{"formula": "amorphous In-Ga oxide (In:Ga = 1:5)", "case": "Ga atom (bonded to 5 O; 3.56 Å from the defect) at an O vacancy (charge +2; the missing O was bonded to 3 Ga; nearest metals Ga at 2.1 Å, Ga at 2.5 Å, Ga at 2.8 Å, Ga at 3.1 Å and Ga at 3.2 Å)", "xc": "r²SCAN", "remark": "such values missed their lab check; a learned potential made the glass", "⁷¹Ga quadrupole coupling C_Q (eQV_zz/h) [MHz]": -23.1, "quadrupole asymmetry parameter η": 0.22}
{"formula": "θ-Al2O3", "sg": "C2/m", "case": "Cl migration by the vacancy mechanism, path: the lowest for long-range travel along one line, on O's site, paired with a vacancy of O, charge +1", "xc": "HSE06", "remark": "a rival form or path lies close; not checked against measurements", "volume of migration, defined as +∂Em/∂p [Å³]": 1.9, "strain derivative of the migration barrier for biaxial strain in the (001) plane (tensile positive) [meV/%]": -2, "strain coefficient of the migration energy under uniaxial tension along [100] [meV/%]": 133}
{"formula": "GaN (0001) bearing three Cl atoms for each four Ga atoms of the top layer", "case": "one impact of a neutral 35 eV Ar atom, incident along the normal, aimed at a point 0.1 Å from the highest atom, which is Cl, on a line that passes 0.13 Å from Cl 2.1 Å above the top and 0.40 Å from Ga at the top, slab at 0 K, depths below the host's highest atom, negative above it", "xc": "r2SCAN molecular dynamics", "remark": "one trajectory, not a mean", "depth of the projectile at t = 1 fs [Å]": -5.77, "depth of the projectile at t = 6 fs [Å]": -5.12, "depth of the projectile at t = 11 fs [Å]": -4.47, "depth of the projectile at t = 16.3 fs [Å]": -3.83, "depth of the projectile at t = 21.5 fs [Å]": -3.34, "depth of the projectile at t = 26.1 fs [Å]": -3.14}
{"formula": "Si₀.₅Ge₀.₅(100)(2×1) surface with one chlorine atom bonded to each end of every dimer", "case": "F atom (bonded to Ge of the surface) of reacted NF3 (split into FN (on Ge and Si), F (on Si) and F (on Ge)), coverage 0.82 per nm²", "xc": "HSE06 ΔSCF on r2SCAN+rVV10 geometries", "remark": "not checked against measurements; one random arrangement of the alloy; other products may be lower", "F 1s XPS chemical shift referenced to the F atom bonded to N in the free NF₃ molecule [eV]": -4.91}
{"formula": "amorphous-phase InGaZnO₄", "case": "Ga atom (bonded to 5 O; 3.45 Å from the defect) at an O vacancy with one H 4.1 Å away (charge -1; as H on metal; the missing O was bonded to 2 Ga and 1 Zn; the metals nearest to the vacant site are In at 2.0 Å, In at 2.1 Å, In at 2.4 Å, Ga at 2.8 Å and Ga at 3.5 Å)", "xc": "HSE06 on r2SCAN geometries", "remark": "such values missed their lab check; a learned potential made the glass; it may ionize in a larger cell; metals trap two of the electrons, and in HSE06 such forms are almost never as stable as charge +1", "⁷¹Ga quadrupole coupling C_Q (eQV_zz/h) [MHz]": -13.8}
{"formula": "WBr₅···(CH₃)₃CNH₂ reactant complex on the gas-phase protonolysis pathway to W((CH₃)₃CNH)Br₄ + HBr", "case": "doublet", "xc": "ωB97X-D3(BJ)", "relative entropy at 298 K and 1 bar (vs. separated reactants) [J/(mol K)]": -195.8, "q_Hirshfeld (first reactant fragment) [e]": -0.21, "net spin population on the first reactant fragment": 0.98}
{"formula": "reaction MoCp2Cl2* → MoCp2Cl* + Cl* on Mo(110) precovered with 11.4 Si per nm²", "case": "1.75 nm² cell", "xc": "r2SCAN+rVV10//rev-vdW-DF2", "remark": "the same calculation in rev-vdW-DF2 missed its lab check on clean surfaces' barriers", "transition-state energy referenced to the vapour-phase reactant [eV]": -1.18}
{"formula": "CuAl₂", "sg": "I4/mcm, No. 140", "case": "random substitution of aluminum by tin, 11.9 per 100 lattice sites, or 18% of the Al sites", "xc": "PBEsol", "density [g/cm^3]": 5.39, "relative volume difference from the pristine crystal with the same number of sites (uncertain by 0.5 percentage points or more) [%]": 6.6}
{"formula": "(110) surface of germanium with every outermost atom terminated by a single hydrogen atom", "case": "etch step (*Ge)(*GeH)2Ge(OCH3) + HF(g) → (*Ge)(*GeH)GeF(OCH3) + *GeH2 (HF breaking the Ge-Ge chain bond), 1.36 nm² cell", "xc": "transition-state theory on HSE06-D3(BJ)//r2SCAN+rVV10", "remark": "r2SCAN+rVV10 missed its lab check on barriers", "log10(r/s⁻¹) for barrier crossing per vacant site from the gas at 1 Torr and 25 °C": -27.7, "log10(r/s⁻¹) for barrier crossing per vacant site from the gas at 1 Torr and 250 °C": -14.6, "log10(r/s⁻¹) for barrier crossing per vacant site from the gas at 1 Torr and 600 °C": -7.5, "log10 k (k in s⁻¹, reaction from the adsorbed state, 25 °C)": -25.0, "log10 k (k in s⁻¹, reaction from the adsorbed state, 250 °C)": -8.8, "log10 k (k in s⁻¹, reaction from the adsorbed state, 600 °C)": -0.2}
{"formula": "NiAl", "sg": "Pm3̄m, No. 221", "case": "random substitution of aluminum by magnesium, 11.8 per 100 lattice sites, or 24% of the Al sites, atoms at rest, averaged over directions", "xc": "LDA + Kubo-Greenwood on PBEsol geometries", "residual (zero-temperature) resistivity [micro-ohm cm]": 5.9, "ratio of residual resistivity ρ0 to defect content [μΩ cm per % of sites]": 0.50}
{"formula": "reaction SiH3Cl* → SiH2Cl* + H* on Si-terminated PtSi(011) (axes b < a < c) precovered with 3.8 CH3 per nm²", "case": "1.58 nm² cell", "xc": "r2SCAN+rVV10//rev-vdW-DF2", "remark": "the same calculation in rev-vdW-DF2 missed its lab check on clean surfaces' barriers; it binds differently on the clean surface", "transition-state destabilisation relative to the clean surface, both energies referenced to the gas (positive = less stable) [eV]": -0.14}
{"formula": "WS2", "case": "recoiling S atom, 2H polytype, bonded to 3 W, 150-atom cell at 0 K, at r2SCAN+rVV10's lattice, kicked along [0.7 0.3 -1 0.48], 31° from pointing at a bonded neighbour, on a line that passes 0.8 Å from the S atom 4.4 Å ahead, one trajectory after a recoil of 56.3 eV", "xc": "r2SCAN molecular dynamics", "distance of the primary knock-on atom (PKA) from its initial position at 3.71 fs [Å]": 0.67, "distance of the primary knock-on atom (PKA) from its initial position at 5.7 fs [Å]": 1.01, "distance of the primary knock-on atom (PKA) from its initial position at 7.94 fs [Å]": 1.33, "distance of the primary knock-on atom (PKA) from its initial position at 12.21 fs [Å]": 1.85, "distance of the primary knock-on atom (PKA) from its initial position at 17.41 fs [Å]": 2.47, "distance of the primary knock-on atom (PKA) from its initial position at 26.64 fs [Å]": 3.43}
{"formula": "reaction Si₃H₈* → SiH₃SiH₂* + SiH₃* on Si-terminated tetragonal WSi₂(112) precovered with 18.5 W per nm²", "case": "1.24 nm² cell", "xc": "RPBE//rev-vdW-DF2", "remark": "the layer is metastable; no saddle, as the path falls straight to the products; a reactant or product has no intact minimum; further bonds break past the saddle", "E_max(proposed path) − E(gas-phase reactant) [eV]": -5.35}
{"formula": "F-decorated V_O near the interface between Al₂O₃ and In₀.₅Ga₀.₅As(110)", "case": "0.3 Å into the amorphous Al2O3 from interface 1, the upper (110) face of In0.5Ga0.5As against Al2O3", "xc": "HISS", "remark": "one site in one model; one charge is only metastable; the glass itself may hold the carrier; the same calculation in HSE06 missed its lab check", "(+1/0) charge transition level above the VBM of In₀.₅Ga₀.₅As [eV]": 1.21, "(+1/-1) charge transition level above the VBM of In₀.₅Ga₀.₅As [eV]": 1.17, "(0/-1) charge transition level above the VBM of In₀.₅Ga₀.₅As [eV]": 1.13}
{"formula": "antimony-doped cubic-phase SrTiO₃ (Pm-3m) (Sb on 3.7% of Ti sites, 6.2×10²⁰ Sb atoms per cm³)", "case": "periodic array of neutral dopants, at the undoped r2SCAN lattice, no spin-orbit coupling", "xc": "TASK on r2SCAN geometries", "remark": "the same calculation in HSE06 missed its lab check; forms that distort the whole host were lower", "calculated shift in band-gap energy when the undoped host is given as many electrons, balanced by a uniform positive background charge [eV]": 0.059, "electron optical mass in the jellium-doped pure host at equal carrier density [m0]": 0.746, "unscreened plasma energy Ep of the undoped host with an equal conduction-electron density on a uniform positive background [eV]": 1.07}
{"formula": "reaction Ti(cyclo[CCHCHCHCH])(CH3)2(Cp)* → Ti(CH3)2(Cp)* + cyclo[CCHCHCHCH]* on Si/Ti-terminated Ti5Si3(0001)", "xc": "r2SCAN+rVV10//rev-vdW-DF2", "remark": "the same calculation in rev-vdW-DF2 missed its lab check; run without spin, with rev-vdW-DF2's change with spin added; the program warned about an electronic state; an adsorbate's ring lies on the surface, and has nearly left its metal", "intrinsic activation energy of the surface step, from the adsorbed reactant [eV]": 1.31}
{"formula": "RuSi", "sg": "Pm3̄m, No. 221", "case": "vacancy-mediated vanadium diffusion, on Si's site, paired with a vacancy of Si", "xc": "optB86b-vdW on r2SCAN geometries", "remark": "not checked against measurements; a moment differs between the k-meshes; activation energies built on it missed their lab check", "migration barrier in all three dimensions [eV]": 3.67}
{"formula": "Hf(NH2)Cp2Cl adsorbed on Hf/N-terminated HfN(100)", "xc": "optB88-vdW//rev-vdW-DF2", "remark": "the same calculation in rev-vdW-DF2 missed its lab check", "ΔE_form, energy zero set by solid Hf and CH₄, HCl, NH₃ and H₂ gases [eV]": 4.28}
{"formula": "SiGe (F-43m) with Mn replacing 3.12% of the Si atoms (7.3×10²⁰ cm⁻³)", "case": "ordered alloy, periodic array of neutral dopants, at the undoped r2SCAN lattice, no spin-orbit coupling", "xc": "LAK on r2SCAN geometries", "remark": "not checked against measurements; its carriers are neither clearly free nor bound; the valence band edge is ill-defined", "calculated average energy of the lowest majority-spin dopant band in the gap above the VB edge [eV]": 0.07, "calculated E_min(IB, majority spin) − E_VBM for the lowest in-gap impurity band [eV]": -0.14, "calculated top of the lowest majority-spin impurity band in the gap above the valence band edge [eV]": 0.68, "occupancy of the lowest majority-spin impurity band in the band gap [%]": 91, "Mn-projected weight of the lowest spin-majority gap impurity band [%]": 26, "fraction on the neighbours of Mn of the lowest majority-spin impurity band in the gap [%]": 33}
{"formula": "Zr substituting for Pd in amorphous Pd₈₀Si₂₀", "case": "mean over sites", "xc": "r²SCAN", "remark": "a learned potential made the glass", "net atomic charge of Zr from Bader analysis [e]": 1.80, "Bader atomic volume of Zr [Å³]": 12.4, "Zr magmom [μB]": 0, "NN distance around Zr [Å]": 2.65}
{"formula": "process 1/2 Mn₂(C₈H₂₀O₄Sb)₄ (solid) → MnC₁₆H₄₀O₈Sb₂ (gas)", "case": "molecular crystal, space group P-1, 1 formula unit per primitive cell", "xc": "rev-vdW-DF2", "remark": "this method missed its lab check on differences between like compounds; this functional's sublimation energies depend on the pseudopotentials", "static energy of sublimation ΔE_sub, phonons and molecular vibrations excluded [kJ mol⁻¹]": 204.0, "latent heat of sublimation at 298 K, estimated by subtracting 2RT from the static energy [kJ mol⁻¹]": 199.0}
{"formula": "4H-SiC", "sg": "P63mc", "case": "interstitial Au, 4H polytype, charge 0, spin 1/2, about C1 symmetry, nucleus: Au with 3 C at 1.98 to 2.41 Å and 4 Si at 2.15 to 2.58 Å, part of the defect, 2.15 Å from the atom with the most spin", "xc": "PBEsol on HSE06 geometries", "remark": "this charge is never the stable one", "net unpaired spin inside the atomic Voronoi polyhedron [electrons]": 0.007}
{"formula": "O vacancy near the HfSiO₄-on-Si(001) interface after Cl addition to the defect", "case": "0.4 Å into the amorphous HfSiO4 from interface 1, the upper (001) face of Si against HfSiO4", "xc": "HISS", "remark": "one site in one model; shallow levels aren't counted", "thermodynamically stable charge state across the entire band gap of Si [e]": 1}
{"formula": "Si(100)-(2×1), with one OH and one H on each dimer, and every OH on the same side of the row", "case": "band of the bend of SiH bonded to three Si (2 modes per cell) at the reacting site after the step O-H* + HfCl4 → O-HfCl3* + HCl, 1.2 nm² cell", "xc": "rev-vdW-DF2", "remark": "not checked against measurements; the product may have lower forms", "IR band intensity per simulation cell (electric field along the surface normal) [km/mol]": 1.0}